First-principles data

In on Zr's site in monoclinic ZrO2 (P21/c) (charge -1) was studied in r2SCAN, where its displacement of In from the lattice site equals 0.05 Å. In on Si's site in beta-Si3N4 (P63/m) (charge -3, In relaxed off the site, like an interstitial beside a vacancy) was studied in r2SCAN, where its displacement of In from the lattice site equals 1.92 Å. Within r2SCAN, In on B's site in cubic BAs (F-43m) (neutral) is found to have a displacement of In from the lattice site of 0.00 Å.